OH-terminated amorphous HfO2 (6.7 OH nm⁻²), reaction O-H* + Y(MeCp)3 → O-Y(MeCp)2* + MeCpH (Y(MeCp)3 = tris(methylcyclopentadienyl)yttrium) at a full inhibitor layer of butanethiol (bound by BuSH + OH* → C4H9S* + H2O; 3.3 per nm²), 1.19 nm² cell, gas at 10 Pa | transition-state theory on ωB97M-V//r2SCAN+rVV10 (remark: not checked against measurements; a spectator ligand has slipped on or left its metal; a surface atom is drawn up, over an unknown barrier; an unconfirmed saddle; crowded by its periodic images; one patch of a glass that a learned potential made; the separated products may be too high; with estimated vibrations) | log10 of the net rate per site in s⁻¹, ignoring competing reactions (150 °C) -19.2 | log10 of the net rate per site in s⁻¹, ignoring competing reactions (250 °C) -16.2 | log10 of the net rate per site in s⁻¹, ignoring competing reactions (350 °C) -14.1